## Ta10Nb3 (space group P-1), neutral Ta vacancy (next to 8 Ta), 26-atom cell, Ta-rich
HSE06 results
remark: doubtful: it includes the strain energy of another functional's geometry
E_form: 3.0 eV

## Cs2Ge3Te5 (space group C2/m)
PET-OMat-S+D3(BJ) (machine-learned potential) results
ΔEf: -0.4 eV atom⁻¹

## (110)-oriented F3Ir2O2 surface (space group C2/c), 8.7 Å thick film
HSE06 results
IP: 6.2 eV

## Cu12GaInSn2 (space group P-6m2)
LDA results
remark: doubtful: it includes the strain energy of another functional's geometry
ΔEf: 0.0 eV atom⁻¹

## AsFeO4 (space group Pmn2_1)
PBEsol+U results
remark: not the ground state
net magnetic moment μ: 0.8 Bohr magnetons per atom

## CdSeTe4Zn4 (space group Cm), neutral tellurium vacancy (site 1 of 4), supercell of 30 atoms
PBEsol results
computed gap between the highest occupied and lowest unoccupied levels: 0.039 eV

## Cd5Hg3Te8 (space group P-4), neutral Cd vacancy (site 2 of 4), 32-atom cell, from the pure elements
r2SCAN results
E_form: 2.7 eV

## HfN2W3 (space group P4mm), neutral tungsten vacancy (site 3 of 3), supercell of 24 atoms
revTPSS results
DOS near EF (about ±0.4 eV): 0.470 states/eV per atom

## BCdLiO3 (space group P-6), neutral lithium antisite on the cadmium site, supercell of 36 atoms
PBEsol+D3 results
remark: doubtful
total spin moment per cell: 0.345 μB
max. atomic spin moment ms: 0.076 μB

## In6Pt (space group P4/mmm), palladium at the platinum position, 1 of 4 replaced
AM05 results
DOS near EF (about ±0.4 eV): 0.474 states/eV per atom

## Al2In5P4Sb3 (space group Cm)
LDA results
computed gap between the highest occupied and lowest unoccupied levels: 0.000 eV

## (110)-oriented Mg2O3Zn surface (space group Cmc2_1), 9.8 Å thick film
revTPSS results
E_vac − E_CBM: 3.2 eV

## S7SeTa3W (space group Cm), bromine at the sulfur position (site 2 of 7), 1 of 21 replaced
HSE06+D3(BJ) results
DOS near EF (about ±0.4 eV): 0.391 states/eV per atom

## (100)-oriented Al2Co2Ti surface (space group I4mm), 11.2 Å thick film
r2SCAN results
average distance from each atom to its closest neighbor: 2.454 Å
z_max − z_min of the slab's atomic positions: 10.14 Å
shortest interatomic distance d_min: 2.383 Å

## Ga2Mg2S2Se3 (space group P-3m1), 2D sheet, 2L
HSE06+D3 results
E_vac − E_CBM: 3.7 eV

## Bi2O2Se (space group I4/mmm), silver at the bismuth position, 1 of 10 replaced
r2SCAN results
a-axis length: 3.888 Å
c: 12.87 Å
average nearest-neighbor distance at the 4-coordinate dopant site: 2.604 Å
relative change in mean atomic volume: 4.484 %